AlCaNaCl6 (space group P312, no. 149) by HSE06 -> calculated smallest valence-to-conduction band separation at the same k-point 5.93 eV, calculated band gap with SOC 5.92 eV
Nb8EuO14 (space group Pbam, no. 55) by HSE06 -> calculated smallest valence-to-conduction band separation at the same k-point 0.92 eV